Computed values

[HSE] orthorhombic ZnSnN2 (Pna21), carriers: holes: hole mass in HSE06, in the lightest direction = 0.95 mₑ, hole mass in HSE06, in the heaviest direction = 1.84 mₑ, assured density-of-states mass of the holes in HSE06 = 1.55 mₑ, complexity factor of the holes in HSE06 = 1.2, assured complexity factor of the holes in HSE06 = 1.2, least vertical distance from the holes' band to the next, near its edge, in HSE06 = 0.02 eV
[HSE] ZnIn4P4S (R3m), carriers: holes: hole mass in HSE06, in the lightest direction = 0.45 mₑ, hole mass in HSE06, in the heaviest direction = 38.21 mₑ, assured density-of-states mass of the holes in HSE06 = 0.78 mₑ, complexity factor of the holes in HSE06 = 1.2, assured complexity factor of the holes in HSE06 = 1.2, least vertical distance from the holes' band to the next, near its edge, in HSE06 = 0.08 eV
[HSE] La3SnS6 (Cm), carriers: holes: hole mass in HSE06, in the lightest direction = 0.99 mₑ, hole mass in HSE06, in the heaviest direction = 23.14 mₑ, density-of-states mass of the holes in HSE06 = 5.08 mₑ, assured density-of-states mass of the holes in HSE06 = 5.08 mₑ, complexity factor of the holes in HSE06 = 2.5, assured complexity factor of the holes in HSE06 = 2.5
[HSE] AlN (F-43m), carriers: holes: hole mass in HSE06, in the lightest direction = 1.39 mₑ, hole mass in HSE06, in the heaviest direction = 1.39 mₑ, assured density-of-states mass of the holes in HSE06 = 5.14 mₑ, complexity factor of the holes in HSE06 = 11.5, assured complexity factor of the holes in HSE06 = 7.1, least vertical distance from the holes' band to the next, near its edge, in HSE06 = 0.00 eV